[r²SCAN] AgSb2F12 (space group P-1, #2): electronic density of states near the Fermi level (within about 0.4 eV) = 0.209 states/eV per atom
[HSE] Mn2C (space group I4/mcm, #140) (remark: doubtful: it relaxed to a cell whose proportions differ from the given one's by over 8%): electronic density of states near the Fermi level (within about 0.4 eV) = 0.442 states/eV per atom, spin polarization near the Fermi level = -17.48 %, frequency of the highest optical mode at Γ in the computed cell = 510.9 cm⁻¹, maximum site-projected spin moment = 3.590 μB
[HSE] InAlSe2 (space group I4/mcm, #140): electronic density of states near the Fermi level (within about 0.4 eV) = 0.094 states/eV per atom, G_VRH = 23.07 GPa, isotropic Young's modulus in the Voigt–Reuss–Hill (VRH) scheme = 55.51 GPa, stiffness matrix element C11 = 58.20 GPa, stiffness matrix element C12 = 20.10 GPa, stiffness matrix element C13 = 9.06 GPa
[r²SCAN] Pd3Au3Cu3InSn2 (space group P-1, #2): electronic density of states near the Fermi level (within about 0.4 eV) = 0.383 states/eV per atom, formation energy referenced to the Pmmm phases of PdAuCuIn and PdAuCuSn = -0.453 meV/atom
[GGA-PBEsol] Mg2Y2AgAu3 (space group I4mm, #107): electronic density of states near the Fermi level (within about 0.4 eV) = 0.534 states/eV per atom, G_VRH = 32.30 GPa, isotropic Young's modulus in the Voigt–Reuss–Hill (VRH) scheme = 85.74 GPa, frequency of the highest optical mode at Γ in the computed cell = 233.6 cm⁻¹, formation energy referenced to the P4/mmm phases of MgYAu2 and MgYAg2 = -6.610 meV/atom, ν_VRH = 0.327
[HSE] PdInSn (space group F-43m, #216): electronic density of states near the Fermi level (within about 0.4 eV) = 0.320 states/eV per atom
[GGA-PBEsol] Ba2Zr2AsP (space group Imma, #74): electronic density of states near the Fermi level (within about 0.4 eV) = 0.845 states/eV per atom
[LDA (VWN)] ZrScRh10 (space group C2/m, #12): electronic density of states near the Fermi level (within about 0.4 eV) = 1.155 states/eV per atom
[HISS] Sc2Ag2AlIn (space group Pm, #6): electronic density of states near the Fermi level (within about 0.4 eV) = 0.469 states/eV per atom, formation energy referenced to the P-6m2 phases of ScAgIn and ScAgAl = 10.48 meV/atom
[GGA-PBEsol] Y2Zr2Zn3Cd (space group I4mm, #107): electronic density of states near the Fermi level (within about 0.4 eV) = 0.808 states/eV per atom, G_VRH = 33.77 GPa, isotropic Young's modulus in the Voigt–Reuss–Hill (VRH) scheme = 89.58 GPa, frequency of the highest optical mode at Γ in the computed cell = 203.5 cm⁻¹, formation energy referenced to the P4/mmm phases of YZrZn2 and YZrCd2 = 15.37 meV/atom, ν_VRH = 0.327
[optB88-vdW] HfNbSe4 (space group P2/m, #10): electronic density of states near the Fermi level (within about 0.4 eV) = 0.484 states/eV per atom
[revTPSS] Si6MoWCo4 (space group I4/mmm): electronic density of states near the Fermi level (within about 0.4 eV) = 0.719 states/eV per atom
[PBEsol+SOC] Hf2VPd2 (space group I4/mmm, #139) (remark: doubtful: the run may have ended in a false, metastable or unconverged electronic or spin state): electronic density of states near the Fermi level (within about 0.4 eV) = 1.232 states/eV per atom, maximum site-projected spin moment = 0.001 μB
[LDA] Mg4Rh4PbSi3 (space group I4mm, #107): electronic density of states near the Fermi level (within about 0.4 eV) = 0.438 states/eV per atom
[r²SCAN+rVV10] Mg3Y6Cu2Ni (space group Cmmm, #65), (010) in-plane biaxial strain of +1%: electronic density of states near the Fermi level (within about 0.4 eV) = 0.699 states/eV per atom, total energy per atom referenced to zero strain = 1.156 meV/atom, mean biaxial stress (tension positive) = 0.782 GPa
[LDA] Sc4Ga5Si3 (space group Cm): electronic density of states near the Fermi level (within about 0.4 eV) = 0.552 states/eV per atom